Calculated properties

monoclinic CeSCl (space group P2$_1$/c, #14) by r2SCAN+rVV10 → magnetic moment 0.3 μB per atom
Y9C4OI8 (space group Pmmn) by r2SCAN+rVV10 → D(E$_F$) with spin-orbit interaction 0.23 per eV per atom
triclinic C$_4$H$_8$N$_4$O$_2$ (space group P-1, #2) by r2SCAN+rVV10 shifted to the HSE06 gap → photon energy at which the direct absorption coefficient reaches 1 μm⁻¹ 4.90 eV, theoretical energy difference ΔE (absorption onset minus band gap) 0.00 eV, photon energy at which the direct absorption coefficient reaches 10 μm⁻¹ 5.01 eV, coefficient of direct absorption for 589 nm light 0.00 per μm, ideal solar cell efficiency for a 0.5 μm thick absorber with direct absorption only 0.0 %
Yb2P2O7 (space group C2/m) by DFT-r2SCAN → r2SCAN band gap before spin-orbit correction 0.16 eV
monoclinic Ti$_6$GaC$_3$ (space group P2$_1$/m, #11) by DFT-r2SCAN (remark: metallic, and in good metals electrons carry most of the heat) → B/G 1.87, compressional wave velocity 7.28 km/s, transverse sound velocity 4.06 km/s, mean acoustic wave velocity 4.52 km/s, θ$_D$ 571 K, theoretical minimum κ$_L$ 1.5 W/(m K)
monoclinic SrMn(SeO$_3$)$_2$ (space group P2$_1$/c, #14) by r2SCAN+U → largest local spin moment inside an integration sphere 4.18 μB, energy difference E$_{non}$-AM − E$_{AM}$ between the most stable non-altermagnetic and altermagnetic orders -3.9 meV per magnetic atom
trigonal Rb$_3$Cd$_2$PdF$_9$ (space group P-3m1, #164) by DFT-r2SCAN → ΔE$_f$ -2.5 eV atom⁻¹
rhombohedral Y$_5$Sc$_3$S$_8$ (space group R-3m, #166) by DFT-r2SCAN → 4d-projected electron count per Y site in the occupied bands 2.2, 3d-projected electron count per Sc site in the occupied bands 1.9, E$_F$-referenced center of mass of the occupied Sc 3d partial DOS -3.37 eV, 3p-projected electron count per S site in the occupied bands 4.7, E$_F$-referenced center of mass of the occupied S 3p partial DOS -5.60 eV